| compound | case | theory | remark | result |
|---|---|---|---|---|
| amorphous HfO2 between Ti3AlC(001) electrodes | Al atom (bonded to 1 H at 1.78 Å, 1 O at 1.97 Å and 4 Ti at 2.74 to 2.88 Å; bonded to the added H; in the electrode's outer plane) at interstitial H (0.9 Å outside the electrode's outer plane) in a stack | PBEsol ΔSCF on r2SCAN geometries | atoms' shifts narrowly missed their lab check; one small model of the interface; the stack's own moments are left out | Al 2p XPS peak position in binding energy (EF = 0, calibrated to one measured peak) 73.04 eV |
| bilayer model 2 of a-SiO₂ on top of a-InGaZnO₄ | added Al atom (bonded to 4 O at 1.74 to 1.84 Å; 6.5 Å into the amorphous InGaZnO4 from the other interface) at Al on Ga's site with added H (charge +1; 6.3 Å into the amorphous InGaZnO4 from the interface) in a stack | HSE06 ΔSCF | atoms' shifts narrowly missed their lab check; one small model of the interface; includes a wider rearrangement of the stack | Al 2p BE vs. amorphous InGaZnO₄ VBM (calibrated to one measured line) 71.33 eV |